Calculated properties

1. OsIr₃Al₄ (space group Im-3m, cubic): r²SCAN electronic contribution to the thermal conductivity at 300 K 401 W/mK